First-principles data

crystal; case; functional; remark; result
non-crystalline In-Ga oxide of metal composition In:Ga = 1:2; "Ga atom (bonded to 5 O; to 6 O without the defect; 3.65 Å from the defect) at interstitial H (charge -1; as a hydroxyl; nearest metals In at 2.6 Å, In at 2.7 Å, Ga at 2.9 Å, Ga at 3.0 Å and Ga at 3.2 Å)"; r²SCAN; "such values missed their lab check; a learned potential made the glass; metals trap two of the electrons, and in HSE06 such forms are almost never as stable as charge +1; includes a lasting rearrangement of the glass"; "⁷¹Ga quadrupolar coupling constant C_Q -16.2 MHz; ηQ 0.38"
gaseous TaF4(NHtBu); name: (tert-butylamido)tetrafluorotantalum; r2SCAN-D4//ωB97X-D3(BJ); "not checked against measurements; the ion is at best metastable"; adiabatic IE 8.83 eV
gaseous AlBr3(SMe2); name: tribromo(dimethyl sulfide)aluminium; r2SCAN-D4//ωB97X-D3(BJ); not checked against measurements; "vertical IP 9.30 eV; adiabatic IE 9.18 eV; adiabatic electron affinity (AEA) with the anion as a loose complex of fragments 1.33 eV; VDE of the anionic complex of weakly interacting fragments 4.54 eV"
4L-MoS2 (AbA/BcB/CaC/BcB); registry given bottom first, anions in caps; HSE06-D3(BJ) on r2SCAN+rVV10 geometries; not checked against measurements; "potential step (top vacuum minus bottom vacuum) -51.3 mV; OOP 2D polarization (positive when pointing up) -0.454 pC/m"